Calculated properties

| crystal | case | theory | remark | result |
|---|---|---|---|---|
| SiH2I2* → SiHI2* + H* on the Si-terminated tetragonal MoSi2(112) surface with 9.7 CO/nm² preadsorbed | A = 1.24 nm² | harmonic transition-state theory on rev-vdW-DF2 | this method missed its lab check on clean surfaces' barriers; the surface itself rearranges; the layer rearranges into a lower form than its reference; an adsorbed state may be short-lived; the layer has a lower arrangement that the search missed; counts from the reactant's rearranged layer; the top may be too high, as its layer is in a higher form than the reactant's; may include a further rebuilding of the surface | log10 of the forward rate constant in s⁻¹ at 200 °C -26.2; log10 of the forward rate constant in s⁻¹ at 300 °C -19.3; log10 of the forward rate constant in s⁻¹ at 400 °C -14.4 |
| decomposition of surface-bound CCO to surface-bound C2 and O on Rh(211) with 3.7 coadsorbed CHC per nm² | A = 1.07 nm² | harmonic transition-state theory on optB88-vdW//rev-vdW-DF2 | the same calculation in rev-vdW-DF2 missed its lab check on clean surfaces' barriers; the barrier may be too high, as the path starts above the reactants' lowest state; the layer rearranges into a higher form than its reference, and a lower one may exist | log10 of the forward rate constant in s⁻¹ at 200 °C -15.5; log10 of the forward rate constant in s⁻¹ at 300 °C -10.7; log10 of the forward rate constant in s⁻¹ at 400 °C -7.3; base-10 logarithm of the per-site reverse rate constant in s⁻¹ at 300 °C and unit coverages 0.5 |
| the reaction CH3CNCH2* → CH3CNCH* + H* on Co/Si-terminated CoSi2(110) | - | harmonic transition-state theory on rev-vdW-DF2 | this method missed its lab check on barriers | log10 of the forward rate constant in s⁻¹ at 200 °C 5.0; log10 of the forward rate constant in s⁻¹ at 300 °C 6.4; log10 of the forward rate constant in s⁻¹ at 400 °C 7.4; base-10 logarithm of the per-site reverse rate constant in s⁻¹ at 300 °C and unit coverages 8.9 |
| SiFCH3* → SiCH3* + F* step on ZrSi2(021) with Si termination and axes c < a < b | - | harmonic transition-state theory on optB88-vdW//rev-vdW-DF2 | the same calculation in rev-vdW-DF2 missed its lab check on barriers; the barrier may be too low, as DFT didn't follow the whole path | log10 of the forward rate constant in s⁻¹ at 200 °C 7.1; log10 of the forward rate constant in s⁻¹ at 300 °C 8.0; log10 of the forward rate constant in s⁻¹ at 400 °C 8.7; base-10 logarithm of the per-site reverse rate constant in s⁻¹ at 300 °C and unit coverages 6.0 |